formula, system, functional, remark, "trap energy ET − EV for the +2/+1 transition, with respect to the a-HfO2 valence band [eV]"
O vacancy with added H near the amorphous HfO2/amorphous Al2O3 interface, 0.1 angstroms inside the Al2O3 (amorphous) from interface 1, HISS, one site in one model; a metastable level in HSE06; the passivant doesn't stay bonded at the defect; a nearby site is lower; a lower state of another sort isn't counted; includes a wider rearrangement of the stack; the same calculation in HSE06 missed its lab check, 2.43